{"compound": "RhSbSe", "space_group": "Pmn21", "method": "r2SCAN meta-GGA", "states at the Fermi level per eV per atom of its element (Rh 4d)": 0.079, "states at the Fermi level per eV per atom of its element (Sb 5s)": 0.013, "states at the Fermi level per eV per atom of its element (Sb 5p)": 0.026, "states at the Fermi level per eV per atom of its element (Se 4p)": 0.056}
{"compound": "NiPt8", "space_group": "I4/mmm", "method": "r2SCAN meta-GGA", "states at the Fermi level per eV per atom of its element (Ni 3d)": 0.64, "states at the Fermi level per eV per atom of its element (Pt 5d)": 0.82}